DFT results

formula & symmetry & case & functional & remark & ω_max(Γ) [cm-1] \\
\hline
HgYAuGa & F-43m & - & DFT (PBEsol) & without LO-TO splitting & 162 \\
ordered Cd0.25Zn0.75O & R3m & under biaxial strain of -1.6% in the (11-20) plane & DFT (PBEsol) & without LO-TO splitting & 575 \\
BaMgPH & P63mc & under biaxial strain of -3% in the (0001) plane & WC & without LO-TO splitting & 1165 \\
SrCaAu2Ga2 & P-3m1 & - & optPBE-vdW & without LO-TO splitting & 188 \\
ordered RbAgSe0.5Te0.5 & P-6m2 & -3% biaxial strain in (10-10), no Poisson relaxation & HSE06 hybrid DFT & without LO-TO splitting & 173 \\
Y2Se3 & C2/m & under biaxial strain of +1.5% in the (001) plane & PET-OMat-S (machine-learned potential) & without LO-TO splitting & 209 \\
In7P2As4Sb & R3m & - & PET-OMAD-S (machine-learned potential) & without LO-TO splitting & 309 \\
LiTiPdAl & F-43m & - & PET-OMAD-S (machine-learned potential) & without LO-TO splitting & 435 \\